Simulation summary

## TaHgCu (No. 129), in the TaAgCu lattice
optB88-vdW results
density of states within about 0.2 eV of the Fermi level: 0.515 states/eV per atom

## Hf₂ZrTiSi₄ (No. 6), uniaxial strain ε = -1.5% along [100]
revTPSS results
density of states within about 0.2 eV of the Fermi level: 0.254 states/eV per atom

## Ag₇Cu (No. 123), +1% equibiaxial strain in (110)
PBEsol results
density of states within about 0.2 eV of the Fermi level: 0.280 states/eV per atom
energy relative to the unstrained cell: 1.158 meV/atom
mean in-plane stress, positive in tension: 1.188 GPa

## AgInSn (No. 160)
PBEsol results
density of states within about 0.2 eV of the Fermi level: 0.426 states/eV per atom
mean Fermi velocity: 10.49 10⁵ m/s

## YGe2 (I4/mmm)
HSE12s results
density of states within about 0.2 eV of the Fermi level: 0.474 states/eV per atom
mean Fermi velocity: 6.977 10⁵ m/s

## TiTaSe₄ (No. 12), in the HfTaSe₄ lattice
rev-vdW-DF2 results
density of states within about 0.2 eV of the Fermi level: 0.525 states/eV per atom

## In₄SeS₂ (No. 166)
r²SCAN+SOC results
remark: doubtful
density of states within about 0.2 eV of the Fermi level: 0.369 states/eV per atom

## Ti₅Sn (No. 65)
r2SCAN results
remark: doubtful: the average over energy may be far from the value at the Fermi level itself, and can even change the other way
density of states within about 0.2 eV of the Fermi level: 1.064 states/eV per atom

## TaMoCo5Ru (P4/mmm)
r²SCAN+rVV10 results
remark: doubtful: a missing or small moment may come from starting with too little spin, or none
density of states within about 0.2 eV of the Fermi level: 0.700 states/eV per atom

## cubic LaCuO₃
LDA results
density of states within about 0.2 eV of the Fermi level: 0.215 states/eV per atom

## NiGe₂SeTe₂ (No. 139), in the SnGe₂SeTe₂ lattice
r²SCAN+rVV10 results
density of states within about 0.2 eV of the Fermi level: 0.651 states/eV per atom

## TaAu₅ (No. 123), uniaxial strain ε = +1.5% along [100]
LDA results
density of states within about 0.2 eV of the Fermi level: 0.455 states/eV per atom
energy relative to the unstrained cell: 1.392 meV/atom
uniaxial stress, positive in tension: 1.821 GPa

## Hf₃S₅Te (No. 156), +3.6% equibiaxial strain in (0001)
rev-vdW-DF2 results
density of states within about 0.2 eV of the Fermi level: 0.227 states/eV per atom
energy relative to the unstrained cell: 23.35 meV/atom
mean in-plane stress, positive in tension: 4.422 GPa

## Cu2GeS3 (Imm2), at 5 GPa
LDA results
density of states within about 0.2 eV of the Fermi level: 0.068 states/eV per atom

## SnSi₂ (No. 181)
HSE06 results
remark: doubtful
density of states within about 0.2 eV of the Fermi level: 0.409 states/eV per atom

## Hf3WCo2Ge3 (Amm2), on the lattice of Ti3WCo2Ge3
PBEsol results
density of states within about 0.2 eV of the Fermi level: 0.488 states/eV per atom

## Ti₂WP₂ (No. 127), in the Ti₂WB₂ lattice
vdW-DF2 results
density of states within about 0.2 eV of the Fermi level: 0.535 states/eV per atom

## V5Mo3 (P4/mmm)
MS-B86bl results
density of states within about 0.2 eV of the Fermi level: 1.065 states/eV per atom

## Ta₂Co (No. 140), -1% equibiaxial strain in (110)
r2SCAN results
remark: doubtful: the average over energy may be far from the value at the Fermi level itself, and can even change the other way
density of states within about 0.2 eV of the Fermi level: 0.809 states/eV per atom

## Rh₃NiGa₂ (No. 164), [1-100] axis strained by -3%, remaining dimensions unchanged
r2SCAN results
density of states within about 0.2 eV of the Fermi level: 0.490 states/eV per atom
spin polarisation near the Fermi level: -56.56 %
largest spin moment on one atom: 0.962 μB
energy relative to the unstrained cell: 14.92 meV/atom
uniaxial stress, positive in tension: -11.68 GPa

## Ti₃Mo₅ (No. 44)
HSE06 results
density of states within about 0.2 eV of the Fermi level: 0.822 states/eV per atom

## TaTi₅ (No. 191)
r²SCAN+rVV10 results
density of states within about 0.2 eV of the Fermi level: 1.037 states/eV per atom

## MnCo₂Zn₃ (No. 65), -0.5% equibiaxial strain in (001)
r2SCAN results
density of states within about 0.2 eV of the Fermi level: 0.482 states/eV per atom
spin polarisation near the Fermi level: -49.41 %
largest spin moment on one atom: 3.450 μB

## Ta2SnS4Se2 (P3m1), +2.4% biaxial strain in the (0001) plane
r²SCAN+D3(BJ) results
density of states within about 0.2 eV of the Fermi level: 0.683 states/eV per atom
energy relative to the unstrained cell: 16.25 meV/atom
mean in-plane stress, positive in tension: 4.874 GPa